Calculated properties

Crystal; Symmetry; System; Theory; Remark; Surface energy γ [J/m²]; experiment
rhombohedral ordered SnS0.5Te0.5(11-20) surface; R-3m; film 8.5 angstroms in thickness; WC; doubtful: it includes the strain energy of another functional's geometry; 0.3; -
B27 TiSi(010) surface; -; film 3.6 angstroms in thickness; PW91; doubtful: it includes the strain energy of another functional's geometry; 2.0; -
orthorhombic ordered Mg0.5Cd0.5Se(010) surface; Pmn21; film 8.5 angstroms in thickness; DFT (PBE); doubtful: it includes the strain energy of another functional's geometry; 0.3; -
rock-salt InN; Fm-3m; (001) surface, 14.0 Å film; optB88-vdW; -; 1.0; -
trigonal ordered In0.5Ga0.5N(11-20) surface; P3m1; film 5.0 angstroms in thickness; WC; doubtful: it includes the strain energy of another functional's geometry; 1.5; -
tetragonal Ag2CoSn(100) surface; P4/nmm; film 8.2 angstroms in thickness; DFT (PBEsol); -; 1.3; -
theta-Al2O3(100) surface; -; film 11.5 angstroms in thickness; SCAN; doubtful: it includes the strain energy of another functional's geometry; 0.9; Al2O3 (phase not stated): mean surface energy 0.905 J/m² (polycrystal)
rock-salt ZnO; Fm-3m; (110) surface, 10.6 Å film; PBEsol+D3(BJ); doubtful: it includes the strain energy of another functional's geometry; 2.3; -
tetragonal MoCoNiCu(100) surface; I-4m2; film 3.6 angstroms in thickness; AM05; doubtful: it includes the strain energy of another functional's geometry; 2.7; -
antifluorite Li2Se(111) surface; -; film 6.9 angstroms in thickness; PET-MAD-S 1.6 (machine-learned potential); -; 0.4; -
rhombohedral ordered AlP0.6As0.4(11-20) surface; R3m; film 3.9 angstroms in thickness; DFT (PBE); doubtful: it includes the strain energy of another functional's geometry; 0.7; -
beta-LiAg(110) surface; Pm-3m; film 4.4 angstroms in thickness; DFT (PBEsol); doubtful: it includes the strain energy of another functional's geometry; 0.7; -
delta′-NbN(10-10) surface; P63/mmc; film 7.7 angstroms in thickness; DFT (PBE); -; 2.1; -
tetragonal SrCaPCl(110) surface; P4/mmm; film 9.1 angstroms in thickness; PBEsol+D3(BJ); doubtful: it includes the strain energy of another functional's geometry; 0.6; -
trigonal AuAlSn2(11-20) surface; P-3m1; film 9.0 angstroms in thickness; DFT (PBE); doubtful: it includes the strain energy of another functional's geometry; 0.5; -
ZnSiN2; P3m1; (11-20) surface, 6.2 Å film; SevenNet-l3i5 (machine-learned potential); -; 1.0; -
rhombohedral CdHgAsI(11-20) surface; R3m; film 4.4 angstroms in thickness; DFT-LDA; -; 0.2; -
rock-salt NbC(001) surface; -; film 13.3 angstroms in thickness; DFT (PBE); doubtful: it includes the strain energy of another functional's geometry; 1.3; NbC (Fm-3m): mean surface energy 2.35 J/m²
rhombohedral AgTlSe2(11-20) surface; R3m; film 8.7 angstroms in thickness; PET-OMat-S (machine-learned potential); -; 0.2; -
trigonal InAl2N3(11-20) surface; P3m1; film 6.5 angstroms in thickness; PET-MAD-S 1.6 (machine-learned potential); -; 1.8; -
tetragonal Ga2Te5(100) surface; I4/m; film 7.9 angstroms in thickness; DFT (PBE); -; 0.2; -
orthorhombic FeNiB2(100) surface; Pmn21; film 6.1 angstroms in thickness; DFT (PBE); doubtful; 3.0; -
orthorhombic TaWMo2(010) surface; Cmm2; film 9.1 angstroms in thickness; DFT-LDA; doubtful: it includes the strain energy of another functional's geometry; 3.4; -
tetragonal AgCuAl2(110) surface; P4mm; film 8.0 angstroms in thickness; DFT (PBEsol); doubtful: it includes the strain energy of another functional's geometry; 1.2; -